DFT results

* tetragonal LaAgAlSi<sub>2</sub> in I4mm, tetragonal: PBEsol enthalpy of formation -0.41 eV/atom